DFT results

amorphous indium-zinc oxide (1:2 In:Zn), O atom (bonded to 2 In and 2 Zn; 2.87 Å from the defect) at an O vacancy holding one H (charge +1; as H on metal; the missing O was bonded to 1 In and 2 Zn; nearest metals Zn at 1.9 Å, In at 2.0 Å, Zn at 2.0 Å, In at 3.2 Å and Zn at 3.3 Å)
functional: r²SCAN
remark: not checked against measurements; a learned potential made the glass; without the cell's charged background, about 0.2 eV higher per unit of positive charge; with the core hole its sign may differ
initial-state O 1s core-level binding energy shift relative to the O average in the defect-free film: 0.28 eV
defect-induced initial-state shift in the O 1s binding energy of the same atom: 0.19 eV

InGaZnO4 in the amorphous phase, O atom (bonded to 2 In, 1 Ga and 1 Zn; 3.98 Å from the defect) at interstitial H (charge +1; as a hydroxyl; nearest metals Zn at 2.2 Å, In at 2.6 Å, Ga at 2.7 Å, In at 2.8 Å and Ga at 2.9 Å)
functional: r²SCAN
remark: not checked against measurements; a learned potential made the glass; without the cell's charged background, about 0.2 eV higher per unit of positive charge; with the core hole its sign may differ
initial-state O 1s core-level binding energy shift relative to the O average in the defect-free film: 0.27 eV
defect-induced initial-state shift in the O 1s binding energy of the same atom: -0.03 eV

amorphous In-Ga-Zn-O (In:Ga:Zn = 1:4:1), O atom (bonded to 3 Ga; 4.00 Å from the defect) at interstitial H (charge +1; as a hydroxyl; nearest metals In at 2.5 Å, In at 2.7 Å, Ga at 3.0 Å, In at 3.2 Å and In at 3.3 Å)
functional: r²SCAN
remark: not checked against measurements; a learned potential made the glass; without the cell's charged background, about 0.2 eV higher per unit of positive charge; with the core hole its sign may differ
initial-state O 1s core-level binding energy shift relative to the O average in the defect-free film: 0.10 eV
defect-induced initial-state shift in the O 1s binding energy of the same atom: -0.01 eV

amorphous In-Ga-Zn-O (In:Ga:Zn = 5:1:6), O atom (bonded to 2 In and 1 Ga; 3.64 Å from the defect) at interstitial H (charge -1; as a hydroxyl; nearest metals Zn at 2.5 Å, In at 2.6 Å, In at 2.6 Å, Ga at 2.7 Å and Zn at 2.9 Å)
functional: r²SCAN
remark: not checked against measurements; a learned potential made the glass; it may ionize in a larger cell; metals trap two of the electrons, and in HSE06 such forms are almost never as stable as charge +1; without the cell's charged background, about 0.2 eV higher per unit of positive charge; with the core hole its sign may differ
initial-state O 1s core-level binding energy shift relative to the O average in the defect-free film: -0.33 eV
defect-induced initial-state shift in the O 1s binding energy of the same atom: -0.37 eV

amorphous indium-gallium oxide (3:1 In:Ga), O atom (bonded to 3 Ga; 3.38 Å from the defect) at interstitial H (charge +1; as a hydroxyl; nearest metals In at 2.4 Å, Ga at 2.6 Å, In at 2.7 Å, In at 2.9 Å and Ga at 3.2 Å)
functional: r²SCAN
remark: not checked against measurements; a learned potential made the glass; without the cell's charged background, about 0.2 eV higher per unit of positive charge; with the core hole its sign may differ
initial-state O 1s core-level binding energy shift relative to the O average in the defect-free film: 0.80 eV
defect-induced initial-state shift in the O 1s binding energy of the same atom: 0.03 eV

amorphous indium-zinc oxide (1:3 In:Zn), O atom (bonded to 1 In and 3 Zn; 2.80 Å from the defect) at interstitial H (charge +1; as a hydroxyl; nearest metals Zn at 2.3 Å, Zn at 2.3 Å, Zn at 2.5 Å, Zn at 2.5 Å and In at 2.6 Å)
functional: r²SCAN
remark: not checked against measurements; a learned potential made the glass; without the cell's charged background, about 0.2 eV higher per unit of positive charge; with the core hole its sign may differ
initial-state O 1s core-level binding energy shift relative to the O average in the defect-free film: 0.69 eV
defect-induced initial-state shift in the O 1s binding energy of the same atom: 0.09 eV

amorphous indium-zinc oxide (1:1 In:Zn), O atom (bonded to 1 In and 3 Zn; 1.80 Å from the defect) at interstitial H (charge -1; as a hydroxyl; nearest metals Zn at 2.2 Å, Zn at 2.4 Å, In at 2.6 Å, In at 2.6 Å and In at 2.7 Å)
functional: r²SCAN
remark: not checked against measurements; a learned potential made the glass; metals trap two of the electrons, and in HSE06 such forms are almost never as stable as charge +1; includes a lasting rearrangement of the glass; without the cell's charged background, about 0.2 eV higher per unit of positive charge; with the core hole its sign may differ
initial-state O 1s core-level binding energy shift relative to the O average in the defect-free film: -0.22 eV
defect-induced initial-state shift in the O 1s binding energy of the same atom: -0.13 eV

amorphous In-Ga-Zn oxide (In:Ga:Zn = 3:2:1), O atom (bonded to 1 In, 1 Ga and 1 Zn; 3.03 Å from the defect) at interstitial H (charge -1; as H on metal; nearest metals In at 1.7 Å, In at 2.0 Å, Ga at 2.6 Å, Ga at 2.7 Å and Ga at 3.5 Å)
functional: r²SCAN
remark: not checked against measurements; a learned potential made the glass; usually not the lowest form at this charge; without the cell's charged background, about 0.2 eV higher per unit of positive charge; with the core hole its sign may differ
initial-state O 1s core-level binding energy shift relative to the O average in the defect-free film: -0.83 eV
defect-induced initial-state shift in the O 1s binding energy of the same atom: 0.05 eV